- trigonal C4Nb2SiTa (P3m1), P3m1 order with 30% unlike pairs: HSE06 (remark: doubtful: it includes the strain energy of another functional's geometry) relative energy taking the P3m1 atomic ordering with 40% unlike-species pairs as zero -5.535 meV/atom
- MgHg3Se3Te (P3m1), +3% biaxial strain in the (11-20) plane: PET-MAD-S 1.6+D3(BJ) (machine-learned potential) energy relative to the unstrained structure 11.05 meV/atom, mean in-plane normal stress in the tension-positive convention 1.978 GPa
- hexagonal HfN2W (P-6), +1.6% biaxial strain in the (10-10) plane: LDA density of states within about 0.4 eV of the Fermi energy 0.169 states/eV per atom, energy relative to the unstrained structure 11.05 meV/atom, mean in-plane normal stress in the tension-positive convention 9.628 GPa
- triclinic HLi2PS4 (P1): PET-MAD-S 1.6+D3(BJ) (machine-learned potential) volume 18.3 A^3/atom
- B19 PtV, at 10 GPa: WC calculated band-gap energy 0.00 eV
- monoclinic BaCuMnTe3 (P2_1/m): PBEsol density of states within about 0.4 eV of the Fermi energy 0.456 states/eV per atom, spin polarization near the Fermi level 63.37 %, largest local spin magnetic moment μ_spin 3.734 Bohr magnetons
- orthorhombic PtRu2W (Amm2): r2SCAN density of states within about 0.2 eV of the Fermi energy 0.709 states/eV per atom
- orthorhombic MgPb2Te4Zn (Pmm2): PET-OMAD-S (machine-learned potential) lowest optical phonon frequency at Γ (imaginary shown as negative) 21.61 1/cm
- ReCr5 (Cmmm): revTPSS density of states within about 0.2 eV of the Fermi energy 0.903 states/eV per atom
- trigonal BaHfO8Ta2 (P-3m1): r2SCAN theoretical density 6.191 g cm⁻³, mean nearest-neighbor separation 1.941 angstrom, a 5.879 angstrom, length of lattice vector c 7.220 angstrom, average distance from the Ta site to its 4 nearest neighbors 1.853 angstrom
- Mn2RuAuSb2 (P-4m2), +3% uniaxial strain along [110]: LDA magnetic moment 1.18 μB per atom
- trigonal Hf4S6Se4Zr (P3m1), at 0.5 GPa: optB88-vdW calculated smallest valence-to-conduction band gap at the same k-point 1.227 eV